Calculated properties

[r²SCAN+U] PbFeF5 (space group C2/c, No. 15): largest altermagnetic splitting = 0.31 eV, mean altermagnetic splitting = 0.091 eV, lead of the best altermagnetic order over the best other = 0.5 meV per magnetic atom
[r²SCAN] Mn2OICl (space group I4mm): largest altermagnetic splitting = 1.40 eV, mean altermagnetic splitting = 0.543 eV, lead of the best altermagnetic order over the best other = 0.0 meV per magnetic atom